According to r2SCAN, the ordered Sc0.5In0.5N(010) surface [Pmma, orthorhombic] (slab thickness = 8.1 Å) has an E_surf of 2.26 J m-2.